Computed values

According to r2SCAN+SOC, the yttrium zirconium telluride YZrTe (P4/nmm) has a formation energy of -0.97 eV per atom.
According to MACE-MPA-0 (machine-learned potential), the Ti-Ta-Zn compound TiTaZn₂ (P4/mmm) has an elastic constant C44 of 109.3 GPa, a Poisson's ratio (Hill average) of 0.317, a longitudinal speed of sound in a polycrystal of 4.864 km/s, a transverse speed of sound in a polycrystal of 2.516 km/s and an elastic Debye temperature of 333.8 K.
According to DFT (r2SCAN), BaZn5 (P6/mmm) has a density of states within about 0.2 eV of the Fermi level of 0.418 states/eV per atom, a Drude plasma energy (mean over directions) of 5.513 eV, a Drude plasma energy (in the basal plane) of 6.549 eV, a Drude plasma energy (along c) of 2.323 eV, a resistivity times mean free path, ρλ (mean over directions) of 13.67 10⁻¹⁶ Ω m² and a resistivity times mean free path, ρλ (in the basal plane) of 10.10 10⁻¹⁶ Ω m².
According to LDA (VWN), TiCu3 (P4/mmm) has a density of states within about 0.4 eV of the Fermi level of 1.445 states/eV per atom, a spin polarisation near the Fermi level of 4.56 % and a largest spin moment on one atom of 0.217 μB.
According to DFT-PBEsol, Zn₇S₆Se (R3m) has a calculated band gap of 1.55 eV.
At the DFT-PBEsol level, In6PAs4Sb (P3m1) (remark: without LO-TO splitting) shows a highest zone-center phonon of 298 cm⁻¹.
At the PET-OMat-S (machine-learned potential) level, Sr2CdAsSb (Cmc21) shows a bulk modulus of 35 GPa.
According to PET-OMat-S+D3(BJ) (machine-learned potential), ZrSSe (P3m1) (at a pressure of 3 GPa) has a volume of 21.6 Å³ per atom.
At the DFT-PBEsol level, KGeO₆I (P312) (uniaxial [11̄00] strain of -1.2%) shows an energy relative to the unstrained cell of 0.965 meV/atom and a uniaxial stress, positive in tension of -1.735 GPa.
At the DFT-PBEsol level, the Ca-Sc-Rh compound CaSc₂Rh₃ (P4/mmm) shows a volume of 17.1 Å³ per atom.
At the DFT-PBEsol level, TiMo₂Si₂C₅ (R3m) (+1% isotropic strain within the (0001) plane) shows a lowest optical phonon at the zone centre (negative if imaginary) of 58.19 cm⁻¹.
According to r2SCAN+rVV10, BN (P6̄m2) has a lowest optical phonon at the zone centre (negative if imaginary) of 54.71 cm⁻¹.